{"compound": "Zn₂AuLaSi", "space_group": "Imm2", "system": "(010) facet, film 12.7 angstroms in thickness", "method": "BEEF-vdW", "workfunction [eV]": 3.9}
{"compound": "Ir₂CaO₆", "space_group": "P3̄1m", "system": "(112̄0) facet, film 10.5 angstroms in thickness", "method": "PBEsol", "remark": "doubtful", "workfunction [eV]": 5.7}
{"compound": "CrZrB", "space_group": "P4/nmm", "system": "(001) facet, film 20.1 angstroms in thickness", "method": "LDA", "workfunction [eV]": 3.8}
{"compound": "Sc4CNO2", "space_group": "I4/mmm", "system": "(100) surface, 6.7 Å film", "method": "vdW-DF-C09", "remark": "doubtful", "workfunction [eV]": 2.3}
{"compound": "In2AlPAs2", "space_group": "P-3m1", "system": "(10-10) surface, 6.7 Å film", "method": "PBEsol", "remark": "doubtful", "workfunction [eV]": 4.3}
{"compound": "Nb₄TiC₄", "space_group": "I4/m", "system": "(001) facet, film 4.4 angstroms in thickness", "method": "HSE12s", "remark": "doubtful", "workfunction [eV]": 3.3}
{"compound": "Sn₃Ge₅C₂", "space_group": "Imm2", "system": "(100) facet, film 7.7 angstroms in thickness", "method": "MS-B86bl", "workfunction [eV]": 4.3}
{"compound": "Ni₃Co₃W₂", "space_group": "R32", "system": "(101̄0) facet, film 9.7 angstroms in thickness", "method": "r2SCAN+rVV10", "workfunction [eV]": 4.8}
{"compound": "Sc₇Y₃", "system": "slab cut parallel to the (100) plane, ~8 Å thick ({110} of the parent cubic lattice), outermost Sc replaced by Ti", "method": "PBEsol", "workfunction [eV]": 3.1}
{"compound": "Ga₂CoMg", "space_group": "P2₁/c", "system": "(010) facet, film 10.7 angstroms in thickness", "method": "HSE06", "workfunction [eV]": 4.5}
{"compound": "AlRh₂Mo", "space_group": "P4/mmm", "system": "(110) facet, film 7.9 angstroms in thickness", "method": "vdW-DF-cx", "workfunction [eV]": 4.8}
{"compound": "BiInAuNi₃", "space_group": "P3m1", "system": "(112̄0) facet, film 8.8 angstroms in thickness", "method": "PBEsol", "workfunction [eV]": 4.5}